{"compound": "KRbSn2O3", "space_group": "R-3m", "method": "MACE-MPA-0+D3(BJ) (machine-learned potential)", "VRH shear modulus G [GPa]": 18.14, "E_VRH [GPa]": 43.85, "elastic modulus C11 [GPa]": 73.05, "elastic modulus C12 [GPa]": 20.58, "elastic modulus C13 [GPa]": 6.13, "elastic modulus C33 [GPa]": 34.33}
{"compound": "Cu3Zn2", "space_group": "Immm", "system": "(001) surface plane, slab thickness = 13.3 Å", "method": "DFT-PBE", "electron work function [eV]": 4.4}
{"compound": "Ni3PtO8", "space_group": "P-3m1", "method": "DFT-PBE", "remark": "doubtful", "average electron effective mass [m_0]": 1.01}
{"compound": "TaMoS2Se2", "space_group": "P-6m2", "system": "Fe substituting for Mo, under -3% of biaxial strain in the (0001) plane (on the ordered crystal's own axes), 1 in 4", "method": "MACE-MPA-0 (machine-learned potential)", "remark": "doubtful: it includes the strain energy of another functional's geometry", "substitution energy E_sub [eV]": 2.4}
{"compound": "TlAlPAs", "space_group": "Pmm2", "method": "DFT-PBE", "computed energy of the lowest unoccupied state relative to the highest occupied state [eV]": 0.000}
{"compound": "Cd2AsBr", "space_group": "R3m", "system": "Cu_Cd (3-fold site), substitution level 1/14", "method": "PBE+D4", "remark": "doubtful", "total magnetic moment per cell [μB]": 0.000, "maximum site-projected spin moment [μB]": 0.000}
{"compound": "VSSe", "space_group": "P3m1", "system": "Br substituting for Se (site 3 of 4), 8.33% Br", "method": "DFT (LDA)", "D(E) averaged from about 0.4 eV below to about 0.4 eV above E_F [states/eV per atom]": 0.614, "spin polarization ratio near the Fermi energy [%]": -14.86, "total magnetic moment per cell [μB]": 7.276, "maximum site-projected spin moment [μB]": 0.792}
{"compound": "alpha-CsCl", "space_group": "Pm-3m", "system": "(110) surface, 17.2 Å film", "method": "HSE06@PBE", "ionisation energy [eV]": 6.4, "experimental value": "CsCl (Pm-3m): ionisation energy = 7.71 eV (photoelectric threshold)"}
{"compound": "Bi5SbSeTe8", "space_group": "Cm", "system": "two-dimensional structure, 1L", "method": "PET-OMat-S+D3(BJ) (machine-learned potential)", "formation energy per atom [eV per atom]": -0.2}
{"compound": "GdCoNi4", "space_group": "Cmmm", "method": "DFT-PBEsol", "D(E) averaged from about 0.4 eV below to about 0.4 eV above E_F [states/eV per atom]": 1.172, "spin polarization ratio near the Fermi energy [%]": -43.72, "maximum site-projected spin moment [μB]": 6.718, "GdCo5–GdNi5 mixing energy (P6/mmm endmembers as reference) [meV per atom]": 11.83}
{"compound": "Cd3ZnS2Se2", "space_group": "Cm", "system": "(010) surface plane, slab thickness = 10.4 Å", "method": "CHGNet 0.3.0 (machine-learned potential)", "E_surf [J m-2]": 0.2}
{"compound": "ordered Zr0.25Ti0.75Si", "space_group": "Pm", "method": "DFT-r2SCAN", "remark": "doubtful: the average over energy may be far from the value at the Fermi level itself, and can even change the other way", "D(E) averaged from about 0.4 eV below to about 0.4 eV above E_F [states/eV per atom]": 0.366}